Simulation summary

* Ru2Ge3 (001) surface (#116), Ru termination above 2 Ge, from the bulk band edges: hybrid DFT (HSE06) electron affinity 3.01 eV
* huntite-type LaFe3B4O12 (11-23) surface, O termination above half a layer of O, La (out of LaO), half a layer of B, half a layer of O, O, BO, half a layer of Fe, O (out of 3 O) and O, from the bulk band edges: r2SCAN+U electron affinity 3.89 eV
* cubic perovskite CdCsF3 (110) surface (#221), half a layer of F termination above CsCdF, from the bulk band edges: DFT (r2SCAN) electron affinity 3.65 eV
* Sr5As3H (P63/mcm), (10-10) surface, ending in As over Sr, from the bulk band edges: r2SCAN+rVV10 electron affinity 2.98 eV
* TiBaOF4 (110) surface (#57), F termination above Ba, from the bulk band edges: hybrid DFT (HSE06) electron affinity 2.79 eV
* 6H-perovskite CaBa3Sb2O9 (100) surface, half a layer of O termination above half a layer of O and O, from the bulk band edges: DFT (r2SCAN) electron affinity 1.98 eV
* NASICON-type BaTi4P6O24 (0001) surface, Ti termination above 3 O, from the bulk band edges: hybrid DFT (HSE06) electron affinity 1.13 eV
* orthorhombic Ca2Si (100) surface, Ca termination above Ca and 2 Si, from the bulk band edges: hybrid DFT (HSE06) electron affinity 1.73 eV
* VHgAgO4 (10-1) surface (#5), O termination above O, from the bulk band edges: DFT (r2SCAN) electron affinity 5.04 eV
* KPO3NH3 (001) surface (#14), K termination above O, from the bulk band edges: DFT (r2SCAN) electron affinity 0.19 eV
* Sr3GeO (Pnma), (110) surface, ending in half a plane of Sr4Ge2 over Sr, from the bulk band edges: hybrid DFT (HSE06) electron affinity 1.62 eV
* BiSeBr (Pnma), (001) surface, ending in Br over Bi, from the bulk band edges: hybrid DFT (HSE06) electron affinity 4.76 eV
* ZnMg3Te4 (210) surface (#215), half a layer of MgZn termination above Te, from the bulk band edges: hybrid DFT (HSE06) electron affinity 3.50 eV
* TiAuIn (F-43m), (100) surface, ending in Au over TiIn, from the bulk band edges: DFT (r2SCAN) electron affinity 4.35 eV
* SnScCuSeS2 (010) surface (#63), Sn termination above 2 S, from the bulk band edges: hybrid DFT (HSE06) electron affinity 3.49 eV
* CuMnSbO6 (P42nm), (100) surface, ending in 3 O over CuMnSb, pattern: 1 of 2 that end so, from the bulk band edges: hybrid DFT (HSE06) electron affinity 7.02 eV